clean (110)-oriented NiAl surface, surface Al atom (bonded to 6 Ni and 3 Al, and to Cl and W of the adsorbate; 0.1 Å above the adsorbate-free surface's top heavy atom) beside reacted WCl6 (split into Cl4W (on Al and Ni) and 2 × Cl (on Al and Ni)), 1.08 nm⁻² coverage by r2SCAN+rVV10 (remark: other products may be lower) -> Al-Ni bond length (min) 2.47 Å, max. Al-Ni bond distance 2.60 Å, shortest Al–Al bond length 2.84 Å, longest Al-Al bond distance 2.95 Å, bond length between surface Al and adsorbate Cl 2.49 Å, bond length between surface Al and adsorbate W 3.14 Å